Calculated properties

crystal & theory & result \\
\hline
In0.5Ga0.5As/In0.1875Al0.75Ga0.0625As0.8125Sb0.1875 on InP(001) & HSE06 with spin–orbit coupling & conduction band lineup (In0.1875Al0.75Ga0.0625As0.8125Sb0.1875 measured from In0.5Ga0.5As) 0.841 eV; valence band lineup (In0.5Ga0.5As measured from In0.1875Al0.75Ga0.0625As0.8125Sb0.1875) 0.173 eV; calculated band gap of In0.5Ga0.5As 0.652 eV; calculated band gap of In0.1875Al0.75Ga0.0625As0.8125Sb0.1875 1.67 eV \\
interface of InxGa1−xAs (x = 0.5625) with In0.375Al0.625As0.875Sb0.125, (001) orientation, at the in-plane lattice constant of InAs & HSE06 with spin–orbit coupling & conduction band lineup (In0.375Al0.625As0.875Sb0.125 measured from In0.5625Ga0.4375As) 0.679 eV; valence band lineup (In0.5625Ga0.4375As measured from In0.375Al0.625As0.875Sb0.125) 0.146 eV; calculated band gap of In0.5625Ga0.4375As 0.208 eV; calculated band gap of In0.375Al0.625As0.875Sb0.125 1.03 eV \\
interface of In0.3125Ga0.6875As0.8125Sb0.1875 with AlAs1−xSbx (x = 0.75), (001) orientation, at the in-plane lattice constant of InP & HSE06 with spin–orbit coupling & conduction band lineup (AlAs0.25Sb0.75 measured from In0.3125Ga0.6875As0.8125Sb0.1875) 0.765 eV; valence band lineup (In0.3125Ga0.6875As0.8125Sb0.1875 measured from AlAs0.25Sb0.75) -0.0147 eV; calculated band gap of In0.3125Ga0.6875As0.8125Sb0.1875 0.513 eV; calculated band gap of AlAs0.25Sb0.75 1.26 eV \\
interface of InxGa1−xAs (x = 0.0625) with AlP, (110) orientation, at the in-plane lattice constant of GaAs0.1875P0.8125 & HSE06 with spin–orbit coupling & conduction band lineup (AlP measured from In0.0625Ga0.9375As) -0.301 eV; valence band lineup (In0.0625Ga0.9375As measured from AlP) 1.39 eV; calculated band gap of In0.0625Ga0.9375As 1.15 eV; calculated band gap of AlP 2.24 eV \\